Simulation summary

Within r2SCAN meta-GGA, Zr3Ni2PdZn3 in P-62m (remark: metallic, and in good metals electrons carry most of the heat) is found to have a ratio of bulk to shear moduli (K/G) of 2.84, a compressional wave velocity of 5.12 km/s, a speed of sound (transverse waves) of 2.51 km/s, a v$_{m}$ of 2.82 km/s, a Debye temperature (Θ$_{D}$) of 333 K and a minimum lattice thermal conductivity of 0.89 W m⁻¹ K⁻¹.
Within r2SCAN meta-GGA, Mo$_{4}$V$_{5}$Ta in P4/mmm, no. 123 (remark: metallic, and in good metals electrons carry most of the heat) is found to have a ratio of bulk to shear moduli (K/G) of 4.80, a compressional wave velocity of 5.56 km/s, a speed of sound (transverse waves) of 2.25 km/s, a v$_{m}$ of 2.54 km/s, a Debye temperature (Θ$_{D}$) of 310 K and a minimum lattice thermal conductivity of 0.94 W m⁻¹ K⁻¹.
Al$_{6}$PdIr$_{5}$ in Cmmm, no. 65 was studied in r2SCAN meta-GGA (remark: metallic, and in good metals electrons carry most of the heat), where its ratio of bulk to shear moduli (K/G) equals 3.95, its compressional wave velocity equals 5.01 km/s, its speed of sound (transverse waves) equals 2.18 km/s, its v$_{m}$ equals 2.46 km/s, its Debye temperature (Θ$_{D}$) equals 307 K and its minimum lattice thermal conductivity equals 0.92 W m⁻¹ K⁻¹.
Zr$_{2}$Ba$_{2}$O$_{5}$ in P4/mmm, no. 123 was studied in r2SCAN meta-GGA (remark: metallic, and in good metals electrons carry most of the heat), where its ratio of bulk to shear moduli (K/G) equals 1.48, its compressional wave velocity equals 6.06 km/s, its speed of sound (transverse waves) equals 3.61 km/s, its v$_{m}$ equals 4.00 km/s, its Debye temperature (Θ$_{D}$) equals 470 K and its minimum lattice thermal conductivity equals 1.1 W m⁻¹ K⁻¹.
Rh$_{3}$Ti$_{2}$ in I4/mmm, no. 139 was studied in r2SCAN meta-GGA (remark: metallic, and in good metals electrons carry most of the heat), where its ratio of bulk to shear moduli (K/G) equals 4.12, its compressional wave velocity equals 5.44 km/s, its speed of sound (transverse waves) equals 2.33 km/s, its v$_{m}$ equals 2.63 km/s, its Debye temperature (Θ$_{D}$) equals 320 K and its minimum lattice thermal conductivity equals 0.94 W m⁻¹ K⁻¹.
C$_{13}$H$_{9}$F$_{2}$NO in P-1, no. 2 was studied in r2SCAN+rVV10, where its ratio of bulk to shear moduli (K/G) equals 1.90, its compressional wave velocity equals 4.10 km/s, its speed of sound (transverse waves) equals 2.28 km/s, its v$_{m}$ equals 2.54 km/s, its Debye temperature (Θ$_{D}$) equals 362 K and its minimum lattice thermal conductivity equals 1.1 W m⁻¹ K⁻¹.
CoAuSe4 in P2/m was studied in r2SCAN meta-GGA, where its ratio of bulk to shear moduli (K/G) equals 1.39, its compressional wave velocity equals 3.68 km/s, its speed of sound (transverse waves) equals 2.23 km/s, its v$_{m}$ equals 2.46 km/s, its Debye temperature (Θ$_{D}$) equals 266 K and its minimum lattice thermal conductivity equals 0.60 W m⁻¹ K⁻¹.
Within r2SCAN meta-GGA, Ga$_{3}$Rh$_{2}$La in P6/mmm, no. 191 (remark: metallic, and in good metals electrons carry most of the heat) is found to have a ratio of bulk to shear moduli (K/G) of 4.26, a compressional wave velocity of 4.40 km/s, a speed of sound (transverse waves) of 1.86 km/s, a v$_{m}$ of 2.10 km/s, a Debye temperature (Θ$_{D}$) of 239 K and a minimum lattice thermal conductivity of 0.66 W m⁻¹ K⁻¹.